Calculated properties

r2SCAN with spin-orbit coupling run on BiAuTe₃ [#160] finished: mean spin splitting at the Fermi level in r2SCAN = 106 meV
r2SCAN with spin-orbit coupling run on LaPtGe [#187] finished: mean spin splitting at the Fermi level in r2SCAN = 139 meV
r2SCAN with spin-orbit coupling run on MgRhIr₂ [#44] finished: mean spin splitting at the Fermi level in r2SCAN = 105 meV
r2SCAN with spin-orbit coupling run on LaNiSi [I41md] finished: mean spin splitting at the Fermi level in r2SCAN = 26 meV
r2SCAN with spin-orbit coupling run on Nb₃Pt₄Sn₄ [#25] finished: mean spin splitting at the Fermi level in r2SCAN = 72 meV
r2SCAN with spin-orbit coupling run on Pt₂H [#8] finished: mean spin splitting at the Fermi level in r2SCAN = 80 meV
r2SCAN with spin-orbit coupling run on YPtPb [#189] finished: mean spin splitting at the Fermi level in r2SCAN = 59 meV
r2SCAN with spin-orbit coupling run on LiPt₂Bi₃ [#115] finished: mean spin splitting at the Fermi level in r2SCAN = 163 meV
symmetry alone (an inversion centre) run on AgBiO3 [R-3] finished: mean spin splitting at the Fermi level in r2SCAN = 0.000 meV
r2SCAN with spin-orbit coupling run on NbMoTe₂Se₂ [#187] finished: mean spin splitting at the Fermi level in r2SCAN = 79 meV
r2SCAN with spin-orbit coupling run on ZrTe₂ (zirconium ditelluride) [#186] finished: mean spin splitting at the Fermi level in r2SCAN = 3 meV
r2SCAN with spin-orbit coupling run on BaPdBi [#187] finished: mean spin splitting at the Fermi level in r2SCAN = 145 meV